Calculated properties

Compound	Space group	Functional	Density [g/cm³]	Energy above competing phases [meV/atom]	Cohesive energy [eV/atom]
Cs2 Hf1 S4 Zn1	Fddd	r2SCAN+rVV10	4.21	52	4.31